DFT results

Formula  System  Method  Remark  lg(k/s⁻¹), adsorbed state → TS, at 400 °C
α-cristobalite SiO2(101) terminated by 4.9 non-geminal single silanol groups per nm²  reaction O-TaCl4* + BH3 → O-TaHCl3* + BH2Cl (ligand swap with a co-reactant; following O-H* + TaCl5 → O-TaCl4* + HCl; the grafted Ta is bonded to one O and one OH of the surface), 1.63 nm² cell  transition-state theory on HSE06-D3(BJ)//r2SCAN+rVV10  not checked against measurements; the products lie above the transition state; the saddle may be that of another motion  7.7